hydrogen interstitial (H_i) in a-InGaZnO₄ quenched at a rate of 3 K/ps, number of atoms: 168, sample index: 4
functional: HSE06 + transition-state theory with r2SCAN prefactors
remark: a learned potential made the glass; the activation energy is too high, to judge by measurements
log10 of the defect diffusion coefficient in cm²/s for charge state +1 at 100 °C: -17.7
log10 of the defect diffusion coefficient in cm²/s for charge state +1 at 200 °C: -14.3
log10 of the defect diffusion coefficient in cm²/s for charge state +1 at 300 °C: -12.0
log10 of the defect diffusion coefficient in cm²/s for charge state +1 at 400 °C: -10.4

gaseous SiF2(SH), name: difluoro(sulfanyl)silicon
functional: r2SCAN-D4//ωB97X-D3(BJ)
remark: not checked against measurements
first vertical ionization energy: 9.27 eV
adiabatic ionization energy: 8.03 eV
EA (vertical): 1.27 eV
adiabatic electron affinity (EA_a): 2.11 eV
negative-ion vertical detachment energy: 2.76 eV